First-principles data

| Compound | Space group | Case | Theory | Volume [Å³ per atom] |
|---|---|---|---|---|
| SrGaTaO5 | C2/c | +0.75% uniaxial strain along [010] | r2SCAN | 13.8 |